[transition-state theory on optB88-vdW//r²SCAN+rVV10] bare tungsten(110), reaction PC4H11O3* → PC4H10O2* + HO* at a full inhibitor layer of butylphosphonic acid (bound by BuPO3H2 → PC4H10O3* + ½ H2; 5.4 per nm²), slab cell with a surface area of 1.48 nm² (remark: r2SCAN+rVV10 missed its lab check on layers' densities and losses; an unconfirmed saddle; other bonds change too; the products may lie far above their lowest places; with estimated vibrations): log10 of the reverse rate constant in s⁻¹ (250 °C) = 6.8
[transition-state theory on rev-vdW-DF2//r²SCAN+rVV10] bare molybdenum(110), reaction Mo(NtBu)2(NMe2)2 → Mo(NtBu)2(NMe2)* + NMe2* (Mo(NtBu)2(NMe2)2 = bis(tert-butylimido)bis(dimethylamido)molybdenum) at a full inhibitor layer of trimethoxy(propyl)silane (bound by Si(nPr)(OMe)3 → SiC5H13O2* + CH2O* + ½ H2; 2.0 per nm²), cell footprint 1.54 nm², gas pressure set to 10 Pa (remark: not checked against measurements; a product has no bond to the surface, and might desorb; the inhibitors move aside, over an unknown barrier; with estimated vibrations): log10 of the reverse rate constant in s⁻¹ (250 °C) = 1.6
[transition-state theory on optB88-vdW//r²SCAN+rVV10] bare ruthenium(0001), reaction Ru(tmm)(CO)3 → Ru(tmm)(CO)2* + CO* (Ru(tmm)(CO)3 = tricarbonyl(trimethylenemethane)ruthenium) at a full inhibitor layer of benzotriazole (bound by benzotriazole → C6H5N3*; 1.9 per nm²), cell footprint 1.57 nm², gas pressure set to 10 Pa (remark: not checked against measurements; from a constrained structure, not a true saddle; the inhibitors move aside, over an unknown barrier; with estimated vibrations): log10 of the reverse rate constant in s⁻¹ (250 °C) = 8.0, log10 of the reaction probability per collision (250 °C) = 0.0
[transition-state theory on ωB97M-V//r²SCAN+rVV10] amorphous Si3N4 surface with 4.3 NH2 nm⁻² and 4.3 NH nm⁻², reaction Co(CO)3(NO) → Co(CO)2(NO)* + CO, cell footprint 1.16 nm², gas pressure set to 10 Pa (remark: r2SCAN+rVV10 missed its lab check on sticking probabilities; its edge-sharing tetrahedra may be unusually reactive; its electronic state is in doubt; one patch of a glass that a learned potential made; the slab has a lower form): log10 of the reverse rate constant in s⁻¹ (250 °C) = 5.4, log10 of the reaction probability per collision (250 °C) = -8.4
[transition-state theory on r²SCAN+rVV10] pristine TiN(100), reaction [C6H6N]* + Ru(PhEt)(Et-chd) → [C6H6N]Ru(PhEt)* + Et-chd (Ru(PhEt)(Et-chd) = (1-ethyl-1,4-cyclohexadiene)(ethylbenzene)ruthenium) at a full inhibitor layer of aniline (bound by aniline → C6H6N* + ½ H2; 4.5 per nm²), less one molecule per cell,, cell footprint 1.78 nm², gas pressure set to 10 Pa (remark: not checked against measurements; from a constrained structure, not a true saddle; with estimated vibrations): log10 of the reverse rate constant in s⁻¹ (250 °C) = 3.5, log10 of the reaction probability per collision (250 °C) = -20.1
[transition-state theory on ωB97M-V//r²SCAN+rVV10] amorphous HfO2 surface with an OH density of 6.7 nm⁻², reaction O-H* + Hf(MeCp)2Me(OMe) → O-Hf(MeCp)2Me* + MeOH (Hf(MeCp)2Me(OMe) = methoxo(methyl)bis(methylcyclopentadienyl)hafnium) at a full inhibitor layer of bis(dimethylamino)dimethylsilane (bound by SiMe2(NMe2)2 + H* → SiC4H12N* + C2H7N; 1.7 per nm²), cell footprint 1.19 nm², gas pressure set to 10 Pa (remark: not checked against measurements; a product has no bond to the surface, and might desorb; a surface atom is drawn up, over an unknown barrier; from a constrained structure, not a true saddle; one patch of a glass that a learned potential made; with estimated vibrations): log10 of the reverse rate constant in s⁻¹ (250 °C) = 7.9
[transition-state theory on HSE06-D3(BJ)//r²SCAN+rVV10] amorphous SiO2 surface with an OH density of 4.1 nm⁻², reaction O-H* + GeH4 → O-GeH3* + H2, cell footprint 1.45 nm², gas pressure set to 10 Pa (remark: r2SCAN+rVV10 missed its lab check on sticking probabilities; one patch of a glass that a learned potential made; the slab has a lower form): log10 of the reverse rate constant in s⁻¹ (250 °C) = -5.8, log10 of the reaction probability per collision (250 °C) = -17.1
[transition-state theory on HSE06-D3(BJ)//r²SCAN+rVV10] amorphous Al2O3 surface with an OH density of 7.2 nm⁻², reaction O-H* + WCl5 → O-WCl4* + HCl, cell footprint 1.11 nm², gas pressure set to 10 Pa (remark: r2SCAN+rVV10 missed its lab check on sticking probabilities; a lower path may exist; one patch of a glass that a learned potential made; the slab has a lower form; with estimated vibrations): log10 of the reverse rate constant in s⁻¹ (250 °C) = 4.9, log10 of the reaction probability per collision (250 °C) = 0.0
[transition-state theory on r²SCAN+rVV10] bare copper(111), reaction Ru(EtCp)2 → C14H17Ru* + H* (by C-H scission; Ru(EtCp)2 = bis(ethylcyclopentadienyl)ruthenium) at a full inhibitor layer of pyrrole (bound by pyrrole → C4H4N* + ½ H2; 4.0 per nm²), cell footprint 1.48 nm², gas pressure set to 10 Pa (remark: not checked against measurements; a product has no bond to the surface, and might desorb; with estimated vibrations): log10 of the reverse rate constant in s⁻¹ (250 °C) = 5.1
[transition-state theory on HSE06-D3(BJ)//r²SCAN+rVV10] amorphous Ta2O5 with 4.7 OH per nm², reaction O-H* + Hf(NMe2)4 → O-Hf(NMe2)3* + HNMe2 (Hf(NMe2)4 = tetrakis(dimethylamido)hafnium) at a full inhibitor layer of acetic acid (bound by AcOH + OH* → C2H3O2* + H2O; 3.9 per nm²), less one molecule per cell,, 1.27 nm² cell, gas at 10 Pa (remark: not checked against measurements; from a constrained structure, not a true saddle; one patch of a glass that a learned potential made; the slab has a lower form; with estimated vibrations): log10 of the reverse rate constant in s⁻¹ (250 °C) = 6.7, log10 of the reaction probability per collision (250 °C) = 0.0
[transition-state theory on r²SCAN+rVV10] disordered RuO2 layer on Ru(0001), with 3.8 OH per nm² (a model of ruthenium's native oxide), reaction O-H* + MoOCl4 → O-MoOCl3* + HCl, cell footprint 1.57 nm², gas pressure set to 10 Pa (remark: this method missed its lab check on sticking probabilities; its electronic state is in doubt; one patch of a glass that a learned potential made; other bonds change too; with estimated vibrations): log10 of the reverse rate constant in s⁻¹ (250 °C) = 8.3, log10 of the reaction probability per collision (250 °C) = 0.0
[transition-state theory on rev-vdW-DF2//r²SCAN+rVV10] OH-terminated wz-CoO(0001), 5.7 bridge-bonded OH per nm², a model for cobalt's native oxide, reaction HfCl4 → HfCl3* + Cl* at a full inhibitor layer of aniline (bound by aniline + OH* → C6H6N* + H2O; 3.6 per nm²), cell footprint 1.40 nm², gas pressure set to 10 Pa (remark: not checked against measurements; from a constrained structure, not a true saddle; its electronic state is in doubt; other bonds change too; the constraint may raise the top; this method nearly closes the oxide's gap; with estimated vibrations): log10 of the reverse rate constant in s⁻¹ (250 °C) = 3.5